Computed values

r²SCAN+rVV10 with HSE06 band edges run on P63/mmc Ho(10-10) on Pnma Ba3GeO(010) (remark: this method failed a lab check: a barrier's change between two metals on one substrate; 4f levels left out) finished: electron barrier = 0.39 eV, hole barrier = 0.19 eV
r²SCAN+rVV10 run on ScN(100)/CaF2(111) finished: work of separation = 0.86 J/m², shortest distance across = 2.23 Å, interface dipole = 0.49 eV
DFT-HSE06 run on I-42d AgInSe2(110) on P-4m2 InGaAs2(100) [zincblende (110)] (remark: not checked against measurements) finished: valence offset (film less substrate) = -0.60 eV, conduction offset (film less substrate) = -0.30 eV
r²SCAN+rVV10 with HSE06 band edges run on film of cubic CdSe(110) on cubic GeTe(100) finished: valence offset (film less substrate) = -1.56 eV, conduction offset (film less substrate) = -0.45 eV
r²SCAN with HSE06 band edges run on largely disordered Ti3Ba gate on amorphous ZrO2 (remark: a learned potential made the glass; doubtful) finished: hole barrier = 4.269 eV
r²SCAN+rVV10 run on TiSi2(021) [Cmcm]/La2Hf2O7(110) finished: shortest distance across = 1.69 Å, interface dipole = 2.21 eV
r²SCAN+rVV10 with dielectric-dependent hybrid r²SCAN band edges run on film of CuInS2(110) on Si(110) finished: valence offset (film less substrate) = -0.46 eV [lab value: the interface of Si with CuInS2: valence band offset 0.08 eV (in size, core-level XPS)]
DFT-r2SCAN run on crystalline Ta3Ru gate on amorphous HfO2, with 7 O/nm² at the interface (remark: a learned potential made the glass) finished: work function of the parted electrode = 4.822 eV, unrelaxed work of separation = 2.795 J/m²
r²SCAN+rVV10 with HSE06 band edges run on film of FeSi(110) on CuAlTe2(110) finished: valence offset (film less substrate) = 0.33 eV, conduction offset (film less substrate) = -0.33 eV
a dielectric-dependent hybrid+SOC run on PbTiO3/LaAl0.5Lu0.5O3 on SrTiO3(001) (remark: this method failed a lab check: barrier for electrons) finished: electron barrier from the first layer into the second = 3.230 eV
r²SCAN with HSE06 band edges run on Er3Si5 on a Si(110) substrate, with segregated Sn (remark: this method failed its lab check; 4f levels left out) finished: electron barrier = 0.59 eV, hole barrier = 0.53 eV
r²SCAN+rVV10 run on Mn2Au(103)/PtSi(101) finished: work of separation = 3.09 J/m², shortest distance across = 2.53 Å, contact potential = -0.74 eV
r²SCAN+rVV10 with HSE06 band edges run on film of Ge(110) on CuInSe2(110) finished: valence offset (film less substrate) = 0.74 eV [lab value: the interface of Ge with CuInSe2: valence band offset 0.48 eV (in size, amorphous Ge on fractured CuInSe2, staggered gaps, photoemission)]
r²SCAN+rVV10 run on c-BN(110)/Cu(110) (remark: this method missed its lab check) finished: electronic permittivity of the film along the normal = 4.48
r²SCAN with HSE06 band edges run on crystalline HfTiC2 gate on amorphous Al2O3, with 7 O/nm² at the interface (remark: a learned potential made the glass; doubtful) finished: hole barrier = 4.277 eV
HSE06+SOC run on In0.125Ga0.875As0.1875P0.8125/AlGaP (Al content 81.25%) heterojunction, strained to Al0.8125Ga0.1875P (001) finished: electron barrier from the first layer into the second = -0.437 eV, hole barrier from the first layer into the second = 0.710 eV, computed first layer's gap = 1.972 eV, computed second layer's gap = 2.245 eV